Ag2Ga2SeSTe2 in C2 (+1% biaxial strain in the (001) plane) was studied in PBE0+SOC, where its computed band gap equals 1.85 eV.